First-principles data

amorphous oxide of In and Zn in the atomic ratio 5:1, O atom (bonded to 3 In and 1 Zn; 3.95 Å from the defect) at an O vacancy holding one H (charge -1; as H on metal; the missing O was bonded to 4 In; nearest metals In at 1.9 Å, In at 2.0 Å, In at 2.3 Å, In at 2.9 Å and Zn at 3.7 Å) by r2SCAN (remark: not checked against measurements; a learned potential made the glass; it may ionize in a larger cell; metals trap two of the electrons, and in HSE06 such forms are almost never as stable as charge +1; without the cell's charged background, about 0.2 eV higher per unit of positive charge; with the core hole its sign may differ) -> initial-state O 1s core-level binding energy shift relative to the O average in the defect-free film -0.28 eV, defect-induced initial-state shift in the O 1s binding energy of the same atom 0.00 eV
amorphous oxide with a metal composition of In:Ga:Zn = 3:2:1, O atom (neighbours Ga at 1.85 Å (which has 4 O), Zn at 1.95 Å (4 O), In at 2.14 Å (6 O); 2.57 Å from the defect) at interstitial H (charge -1; as H on metal; nearest metals In at 1.8 Å, Ga at 2.0 Å, Zn at 2.0 Å, Ga at 2.8 Å and Ga at 3.1 Å) by r2SCAN (remark: not checked against measurements; a learned potential made the glass; usually not the lowest form at this charge; without the cell's charged background, about 0.2 eV higher per unit of positive charge; with the core hole its sign may differ) -> initial-state O 1s core-level binding energy shift relative to the O average in the defect-free film -0.42 eV, defect-induced initial-state shift in the O 1s binding energy of the same atom -0.65 eV
amorphous In-Ga oxide (In:Ga = 1:5), O atom (bonded to 3 Ga; 2.43 Å from the defect) at an O vacancy with one H 3.2 Å away (charge -1; as H on metal; the missing O was bonded to 3 Ga; the metals nearest to the vacant site are Ga at 1.6 Å, In at 1.8 Å, Ga at 2.1 Å, Ga at 3.1 Å and Ga at 3.4 Å) by r2SCAN (remark: not checked against measurements; a learned potential made the glass; metals trap two of the electrons, and in HSE06 such forms are almost never as stable as charge +1; without the cell's charged background, about 0.2 eV higher per unit of positive charge; with the core hole its sign may differ) -> initial-state O 1s core-level binding energy shift relative to the O average in the defect-free film 1.20 eV, defect-induced initial-state shift in the O 1s binding energy of the same atom 0.45 eV
amorphous In-Ga-Zn oxide (In:Ga:Zn = 10:1:1), O atom (bonded to 4 In; 2.70 Å from the defect) at interstitial H (charge -1; as H on metal; nearest metals In at 1.8 Å, In at 2.6 Å, In at 2.9 Å, In at 3.0 Å and In at 3.1 Å) by r2SCAN (remark: not checked against measurements; a learned potential made the glass; the structure isn't a minimum in HSE06; usually not the lowest form at this charge; without the cell's charged background, about 0.2 eV higher per unit of positive charge; with the core hole its sign may differ) -> initial-state O 1s core-level binding energy shift relative to the O average in the defect-free film -0.11 eV, defect-induced initial-state shift in the O 1s binding energy of the same atom -0.14 eV
amorphous oxide with a metal composition of In:Ga:Zn = 1:2:1, O atom (bonded to 1 In, 1 Ga and 1 Zn; 2.64 Å from the defect) at an O vacancy holding two H (charge 0; as two H on metals; the missing O was bonded to 2 Ga and 1 Zn; nearest metals Ga at 1.7 Å, Zn at 2.6 Å, Ga at 2.6 Å, Ga at 3.1 Å and Ga at 3.1 Å) by r2SCAN (remark: not checked against measurements; a learned potential made the glass; includes a lasting rearrangement of the glass; with the core hole its sign may differ) -> initial-state O 1s core-level binding energy shift relative to the O average in the defect-free film -0.47 eV, defect-induced initial-state shift in the O 1s binding energy of the same atom -0.14 eV